DFT results

## α-quartz SiO2(0001) with 9.7 F per nm², etch step (*O)2SiF2 + ClF3(g) → (*O)SiF3 + *OClF2 (ClF3 breaking the Si-O back bond), 1.44 nm² cell
ωB97M-V//r2SCAN+rVV10 with a CCSD(T) cluster correction results
remark: r2SCAN+rVV10 missed its lab check on barriers; a lower path may exist; other bonds change too
activation energy of the reverse reaction: 0.71 eV